First-principles data

- trigonal NaAgBaFeV2O8 (space group P3m1, trigonal): revTPSS (remark: doubtful: it includes the strain energy of another functional's geometry) E_form -1.95 eV/atom
- orthorhombic NiIr2Cu5 intermetallic (space group Pmmm, orthorhombic): r2SCAN E_form 0.10 eV/atom
- trigonal CoNi3Mn2 intermetallic (space group P3m1, trigonal): PBEsol E_form 0.01 eV/atom
- tetragonal CoIr6Al intermetallic (space group P4/mmm, tetragonal): PET-OMat-S (machine-learned potential) E_form -0.19 eV/atom
- Ta2Te9 (space group C2/c): PET-OMat-S (machine-learned potential) (remark: doubtful: it includes the strain energy of another functional's geometry) E_form -0.22 eV/atom
- monoclinic magnesium tin mercury selenide (MgSn2HgSe4) (space group P2/m, monoclinic): PBEsol E_form -0.53 eV/atom
- cubic PtNiAl2 intermetallic (space group Fm-3m, cubic): HSE06 E_form -0.96 eV/atom
- monoclinic CoPt2Al4 intermetallic (space group C2/m, monoclinic): SevenNet-0 (machine-learned potential) E_form -0.66 eV/atom
- monoclinic rubidium sodium zinc oxide (RbNaZnO2) (space group C2/c, monoclinic): HSE06 E_form -1.38 eV/atom
- VIn3O6 (space group R3), spins ferromagnetic: PBEsol E_form -1.78 eV/atom
- tetragonal Cd3SnS3Se (space group P4/mmm, tetragonal): SOGGA (remark: doubtful: it includes the strain energy of another functional's geometry) E_form -0.47 eV/atom
- Ti4WC4N (space group R-3m): SevenNet-0 (machine-learned potential) E_form -0.96 eV/atom
- tetragonal AgZnAsO4 (space group I-4, tetragonal): RPA@r²SCAN E_form -1.30 eV/atom
- orthorhombic barium lead sulfide (BaPb3S4) (space group Cmmm, orthorhombic): AM05 E_form -0.99 eV/atom
- triclinic Cu2CdSiSeS3 (space group P1, triclinic): LDA (remark: doubtful: it includes the strain energy of another functional's geometry) E_form -0.50 eV/atom
- tetragonal niobium tungsten germanide (NbWGe) (space group P4/nmm, tetragonal): mBEEF E_form -0.18 eV/atom
- tetragonal vanadium gallium silicide (V4GaSi) (space group P4/mmm, tetragonal): LDA E_form -0.37 eV/atom
- beta-MoNi4: r²SCAN+rVV10 E_form -0.04 eV/atom
- trigonal Al3NiPt intermetallic (space group P3m1, trigonal): HSE06 E_form -0.91 eV/atom
- trigonal TiMoCo intermetallic (space group P3m1, trigonal): PBEsol E_form 0.15 eV/atom
- monoclinic ordered Ge0.5Si2.5C (space group Pm, monoclinic): WC (remark: doubtful: it includes the strain energy of another functional's geometry) E_form 0.31 eV/atom
- tetragonal TiMnPtZn intermetallic (space group I-4m2, tetragonal): OFR2 (remark: doubtful: it includes the strain energy of another functional's geometry) E_form -0.45 eV/atom
- monoclinic Ni2Ag3Cu2 intermetallic (space group C2/m, monoclinic): MACE-MPA-0 (machine-learned potential) E_form 0.16 eV/atom
- monoclinic hafnium molybdenum tin sulfide (HfMoSn2S8) (space group C2/m, monoclinic): r2SCAN E_form -0.78 eV/atom